With GGA-PBE, we obtain for AlLuO$_{3}$ (C2/m) a volume of 11.5 Å³/atom. With PW91, we obtain for Al$_{2}$LuLaO$_{6}$ (R32) a hole mass (harmonic mean over directions) of 0.940 m_e.